## Ga on Si's site near the interface of amorphous SiO2 on amorphous InGaZnO4, 5.7 Å into the amorphous SiO2 from interface 2, at a site bonded to 4 O
r2SCAN results
remark: one site in one model; a metastable level in HSE06; the same calculation in HSE06 missed its lab check
thermodynamic transition level ε(0/-1) relative to the valence band maximum of amorphous InGaZnO4: 0.22 eV

## oxygen-vacancy–nitrogen complex near the interface of an amorphous Al2O3 film on amorphous InGaZnO4, in the amorphous Al2O3, 5.1 Å away from interface 2
r2SCAN results
remark: one site in one model; the glass itself may hold the carrier; the defect moves or rebonds away from this site; a nearby site is lower; a lower state of another sort isn't counted; includes a wider rearrangement of the stack; an unsure charge correction; the same calculation in HSE06 missed its lab check
thermodynamic transition level ε(+5/+4) relative to the valence band maximum of amorphous InGaZnO4: 0.49 eV
thermodynamic transition level ε(+4/0) relative to the valence band maximum of amorphous InGaZnO4: 1.35 eV